According to DFT (PBEsol), rhombohedral SrLi6F8 in No. 148 has a me* of 0.69 mₑ. At the PET-OMat-S+D3(BJ) (machine-learned potential) level, monoclinic C2H7ClN4O5 in No. 14 (under an applied pressure of 4 GPa) (remark: without LO-TO splitting) shows a maximum zone-center phonon frequency (no LO-TO splitting) of 3570 cm-1. According to MACE-MPA-0 (machine-learned potential), ScTaPt4Ga2 in P-6m2 has a C44 of 35.69 GPa, a Poisson's ratio (Voigt–Reuss–Hill average) of 0.377, a longitudinal wave speed cL in a polycrystal of 4.173 km/s, an isotropic aggregate VS of 1.857 km/s and a ΘD (elastic) of 242.6 K. According to MVS, tetragonal Co4Si in No. 87 (nonmagnetic calculation) has a density of states within about 0.4 eV of the Fermi energy of 1.605 states/eV per atom.